{"compound": "Si(111) slab with F surface coverage of 11.7 atoms per square nanometre, built from the bare (2×2) surface with adatoms and rest atoms", "system": "cell area 1.53 nm²", "method": "r²SCAN+rVV10", "remark": "a rebuilt layer, which a real surface needn't reach", "initial mean Bader charge of surface Si later bonded to 1 added F [e]": 0.03, "Q_Bader (mean, after modification) of surface Si bonded to 1 added F [e]": 0.88, "mean interatomic distance, prior to modification, along the Si–Si back bonds that stay intact, for surface Si binding 1 added F [Å]": 2.383, "mean Si–Si back-bond length after modification, intact back bonds of surface Si bonded to 1 added F [Å]": 2.347}
{"compound": "S-substituted MgO(100) (2.8 O per nm² replaced, starting from the bare surface)", "system": "cell area 1.41 nm²", "method": "r²SCAN+rVV10", "initial mean Bader charge of surface Mg later bonded to 1 added S [e]": 1.74, "Q_Bader (mean, after modification) of surface Mg bonded to 1 added S [e]": 1.73, "mean d(Mg–O) of intact back bonds, pre-modification, surface Mg receiving 1 added S [Å]": 2.094, "mean bond distance from surface Mg carrying 1 added S to its back-bonded O neighbours, intact bonds, after modification [Å]": 2.089}
{"compound": "initially pristine α-Al2O3(1-102) after substitution of 2 F for each of 4.1 O atoms per nm²", "system": "cell area 1.22 nm²", "method": "r²SCAN+rVV10", "remark": "a rebuilt layer, which a real surface needn't reach", "initial mean Bader charge of surface Al later bonded to 1 added F [e]": 2.58, "Q_Bader (mean, after modification) of surface Al bonded to 1 added F [e]": 2.60, "mean d(Al–O) of intact back bonds, pre-modification, surface Al receiving 1 added F [Å]": 1.901, "mean bond distance from surface Al carrying 1 added F to its back-bonded O neighbours, intact bonds, after modification [Å]": 1.901}
{"compound": "Ge(111), with one H on each top Ge atom, after replacing 7.2 H per nm² by Br", "system": "1.25 nm² cell", "method": "r²SCAN+rVV10", "initial mean Bader charge of surface Ge later bonded to 1 added Br [e]": 0.31, "Q_Bader (mean, after modification) of surface Ge bonded to 1 added Br [e]": 0.42, "mean interatomic distance, prior to modification, along the Ge–Ge back bonds that stay intact, for surface Ge binding 1 added Br [Å]": 2.438, "mean Ge–Ge back-bond length after modification, intact back bonds of surface Ge bonded to 1 added Br [Å]": 2.437}
{"compound": "restructured bare (001) surface of monoclinic ZrO2 following exchange of 0.9 oxygen atoms per nm² for 2 Cl apiece", "system": "cell area 1.07 nm²", "method": "r²SCAN+rVV10", "initial mean Bader charge of surface Zr later bonded to 1 added Cl [e]": 2.62, "Q_Bader (mean, after modification) of surface Zr bonded to 1 added Cl [e]": 2.60, "mean d(Zr–O) of intact back bonds, pre-modification, surface Zr receiving 1 added Cl [Å]": 2.104, "mean bond distance from surface Zr carrying 1 added Cl to its back-bonded O neighbours, intact bonds, after modification [Å]": 2.092}
{"compound": "initially bare GaAs(110), after adsorbing 26.6 O per nm²", "system": "1.35 nm² cell", "method": "r²SCAN+rVV10", "remark": "a rebuilt layer, which a real surface needn't reach", "initial mean Bader charge of surface As later bonded to 3 added O [e]": -0.71, "Q_Bader (mean, after modification) of surface As bonded to 3 added O [e]": 1.79}